| Formula | Space group | Functional | Formation energy from the elements [eV/atom] |
|---|---|---|---|
| Li₂MoCl₄ | P4/mcc, tetragonal | r2SCAN+U+rVV10 | -1.58 |
| NiCo2S4 | Fd-3m | DFT-PBE | -0.48 |
| KPdF₃ | Fd3̄m, cubic | DFT (r2SCAN) | -2.01 |
| magnesium hafnate (MgHfO₃) | R3̄, rhombohedral | DFT-PBE | -3.11 |
| IrAsSe | P2₁3, cubic | DFT (r2SCAN) | -0.61 |
| NaMgSb | P4/nmm, tetragonal | rev-vdW-DF2 | -0.54 |
| Hf2MnOs | Fm-3m | DFT (r2SCAN) | -0.38 |
| C₂H₄O₂Se₂ | P2₁, monoclinic | r2SCAN+D3 | -0.35 |